DFT results

Formula & Symmetry & System & Functional & Result \\
\hline
Ra3Nb4O13 (100) & No. 15 & - & G0W0@r²SCAN, with the vacuum from r²SCAN & depth of the G0W0 conduction band minimum below the vacuum level at the most stable surface 1.11 eV; E_vac − E_VBM (G0W0, lowest-energy surface) 7.41 eV \\
V4C3 & No. 65 & interstitial F & DFT-r2SCAN & binding energy for single-F insertion 2.19 eV; V(host + one F atom) − V(host) 6.9 Å3; change in total cell magnetisation on addition of one fluorine atom 0.00 Bohr magnetons \\
Mg5Te4Se & No. 156 & P substituting for Se & r²SCAN+rVV10, against HSE06's band edges & E_A − E_V 0.85 eV; distance of the deepest charge transition level from the closer band edge 0.85 eV \\
Ti3Pd4Zn4 & Immm & - & DFT-r2SCAN & mass density 8.49 g/cm^3; energy above the lowest-energy combination of other phases 38 meV atom⁻¹; cohesive energy E_c 3.81 eV atom⁻¹; electronic DOS g(E_F) 0.23 per eV per atom \\
HfZrSb (001) & No. 62 & - & DFT-r2SCAN & WF 3.93 eV \\
Li24Nb7AsO32 & R3m & - & DFT-HSE06 & volume 9.1 Å^3/atom \\
GeSi7O16 & No. 152 & - & DFT-r2SCAN & particle elongation (Gibbs–Wulff construction) 1; flatness of the Wulff polyhedron 1.114; Wulff area fraction of the main facet family 99 %; mean specific surface energy of the Wulff polyhedron 1.32 J/m²; formation energy of a 5-nanometer particle -2.703 eV atom⁻¹; sphericity of the equilibrium crystal shape 0.81 \\
Ca2Pt3O8 & No. 166 & - & r²SCAN+rVV10 & shear modulus G 45 GPa; Young's modulus (Y) 122 GPa \\